We ran r2SCAN on an O atom (bonded to 2 Ga at 1.77 to 1.78 Å) in a-Ga₂O₃ (quenched structure 4, no defects) (remark: such values missed their lab check; a learned potential made the glass) and found that its quadrupole coupling C_Q of ¹⁷O is -5.44 MHz and its field-gradient asymmetry η is 0.83.
When an O atom (bonded to 3 In; 2.27 Å from the defect) at interstitial H (charge +1; as a hydroxyl; nearest metals In at 2.4 Å, In at 2.6 Å, Ga at 2.9 Å, In at 3.0 Å and Ga at 3.1 Å) in amorphous InGaZnO4 is calculated with HSE06 on r²SCAN geometries (remark: such values missed their lab check; a learned potential made the glass), the quadrupole coupling C_Q of ¹⁷O is 4.80 MHz.
We ran LAK on r²SCAN geometries on an O atom (bonded to 2 In, 1 Ga and 1 Zn; 2.54 Å from the defect) at an O vacancy (charge 0; the missing O was bonded to 3 In and 1 Ga; nearest metals In at 1.4 Å, Ga at 2.1 Å, In at 2.3 Å, In at 2.6 Å and Zn at 3.3 Å) in amorphous In-Ga-Zn oxide (In:Ga:Zn = 3:2:1) (remark: such values missed their lab check; a learned potential made the glass; it may ionize in a larger cell) and found that its quadrupole coupling C_Q of ¹⁷O is 4.26 MHz.
When an O atom (bonded to 2 In and 2 Zn; 3.14 Å from the defect) at an O vacancy (charge +2; the missing O was bonded to 2 In and 2 Zn; nearest metals Zn at 2.0 Å, Zn at 2.4 Å, In at 2.4 Å, In at 2.7 Å and Zn at 3.0 Å) in amorphous phase of In-Ga-Zn-O with 5:1:6 cation stoichiometry is calculated with LAK on r²SCAN geometries (remark: such values missed their lab check; a learned potential made the glass), the quadrupole coupling C_Q of ¹⁷O is -3.43 MHz.
We ran HSE06 on r²SCAN geometries on an O atom (bonded to 2 In and 2 Zn; 2.98 Å from the defect) at interstitial H (charge +1; as a hydroxyl; nearest metals Zn at 2.3 Å, In at 2.4 Å, Ga at 2.5 Å, Zn at 2.7 Å and In at 3.0 Å) in amorphous phase of In-Ga-Zn-O with 4:2:3 cation stoichiometry (remark: such values missed their lab check; a learned potential made the glass; includes a lasting rearrangement of the glass) and found that its quadrupole coupling C_Q of ¹⁷O is -2.44 MHz.
We ran LAK on r²SCAN geometries on an O atom (bonded to 4 Ga; 3.43 Å from the defect) at an O vacancy holding one H (charge +1; as H on metal; the missing O was bonded to 3 Ga; nearest metals Ga at 1.8 Å, Ga at 2.0 Å, Ga at 2.3 Å, Zn at 3.2 Å and Ga at 3.3 Å) in a-GaZnO (Ga:Zn = 2:1) (remark: such values missed their lab check; a learned potential made the glass) and found that its quadrupole coupling C_Q of ¹⁷O is 2.76 MHz.
We ran r2SCAN on an O atom (bonded to 4 In at 2.17 to 2.34 Å) in amorphous phase of In-Ga-Zn-O with 3:1:2 cation stoichiometry (quenched structure 4, no defects) (remark: such values missed their lab check; a learned potential made the glass) and found that its quadrupole coupling C_Q of ¹⁷O is 2.22 MHz and its field-gradient asymmetry η is 0.62.
We ran LAK on r²SCAN geometries on an O atom (bonded to 1 In and 2 Ga at 1.80 to 2.17 Å) (the higher in coupling of 2 such) in amorphous phase of In-Ga-Zn-O with 2:2:1 cation stoichiometry (quenched structure 3, no defects) (remark: such values missed their lab check; a learned potential made the glass) and found that its quadrupole coupling C_Q of ¹⁷O is 4.68 MHz.
When an O atom (bonded to 2 In and 2 Zn; 3.39 Å from the defect) at an O vacancy (charge +2; the missing O was bonded to 4 Zn; nearest metals Zn at 2.4 Å, Zn at 2.5 Å, Zn at 2.6 Å, Zn at 2.6 Å and Zn at 3.3 Å) in a-InZnO (In:Zn = 1:3) is calculated with HSE06 on r²SCAN geometries (remark: such values missed their lab check; a learned potential made the glass; includes a lasting rearrangement of the glass), the quadrupole coupling C_Q of ¹⁷O is 2.26 MHz.
When an O atom (bonded to 2 Ga and 2 Zn; 3.73 Å from the defect) at an O vacancy holding one H (charge -1; as H on metal; the missing O was bonded to 3 Ga; nearest metals Ga at 1.6 Å, Ga at 1.8 Å, Ga at 2.1 Å, Ga at 3.4 Å and Ga at 3.6 Å) in amorphous In-Ga-Zn oxide (In:Ga:Zn = 1:3:2) is calculated with r2SCAN (remark: such values missed their lab check; a learned potential made the glass; metals trap two of the electrons, and in HSE06 such forms are almost never as stable as charge +1), the quadrupole coupling C_Q of ¹⁷O is -3.91 MHz and the field-gradient asymmetry η is 0.59.
When an O atom (bonded to 2 In and 1 Ga at 1.84 to 2.16 Å) in a-InGaO (In:Ga = 3:1) (quenched structure 3, no defects) is calculated with HSE06 on r²SCAN geometries (remark: such values missed their lab check; a learned potential made the glass), the quadrupole coupling C_Q of ¹⁷O is 5.55 MHz.
When an O atom (bonded to 1 In, 1 Ga and 1 Zn at 1.82 to 2.16 Å) in amorphous In-Ga-Zn oxide (In:Ga:Zn = 1:3:6) (defect-free, quenched sample 1) is calculated with LAK on r²SCAN geometries (remark: such values missed their lab check; a learned potential made the glass), the quadrupole coupling C_Q of ¹⁷O is 4.00 MHz.